Within PBEsol, an In dopant on an Ag site (InAg) in Ba$_4$Rh$_2$Ag [I$\bar{4}$2d] (1 in 4) (remark: doubtful) is found to have a substitution energy of 0.24 eV.

Substitutional vanadium in fcc nickel (1 in 27) was studied in BEEF-vdW (remark: doubtful), where its substitution energy equals -0.78 eV.

A Ga dopant on a B site (GaB) in AlB2-type scandium diboride [P6/mmm] (1 in 16) was studied in AM05 (remark: doubtful: it includes the strain energy of another functional's geometry), where its substitution energy equals 2.32 eV.

A Sc dopant on a Pt site (ScPt) in Pt$_2$Al$_3$ [P$\bar{3}$m1] (1 in 18) was studied in PBEsol, where its substitution energy equals 3.66 eV.

An Au dopant on an In site (AuIn) in silver indium diselenide (AgInSe$_2$) [R$\bar{3}$m] (1 in 7) was studied in r2SCAN+rVV10, where its substitution energy equals 1.80 eV.

Within PET-OMat-S (machine-learned potential), As substituting for Se in a sheet of CoSe (1 in 18) is found to have a substitution energy of 0.49 eV.

A Bi dopant on a P site (BiP) in Cr$_6$AlP [Pm$\bar{3}$] (1 in 4) was studied in HSE06, where its substitution energy equals 4.63 eV.

A Zr dopant on a W site (ZrW) in tungsten digermanide (WGe$_2$) [I4/mmm] (1 in 9) was studied in PET-MAD-S 1.6 (machine-learned potential), where its substitution energy equals -1.14 eV.

Within r2SCAN+rVV10, a Sn dopant on a Pb site (SnPb) in Pb$_2$AlNbO$_6$ [Fm$\bar{3}$m] (1 in 8) (remark: doubtful: the cell isn't fully relaxed) is found to have a substitution energy of 0.62 eV.

Sn substituting for Si (site 1 of 3) in PtNi2Si3 [R3m] (1 in 12) was studied in PET-OMAD-S (machine-learned potential), where its substitution energy equals 0.45 eV.

Cd substituting for Al (next to 8 Al, 2 Cu and 2 Ti) in TiAgCuAl9 [P4mm] (1 in 36) was studied in HSE06, where its substitution energy equals 0.47 eV.

Within optB88-vdW, a Sb dopant on an Ir site (Sb$_\text{Ir}$) in A15 V$_3$Ir (1 in 8) (remark: doubtful: it includes the strain energy of another functional's geometry) is found to have a substitution energy of 2.19 eV.